With band alignment (HSE06, as a correction to r²SCAN+U), we obtain for the NiTeO3(001) surface (Pnma) a barrier for electrons from GaAs by HSE06 of 1.55 eV, a barrier for holes from GaAs by HSE06 of 0.90 eV and a limiting barrier from GaAs by HSE06 at the most stable face of 0.90 eV.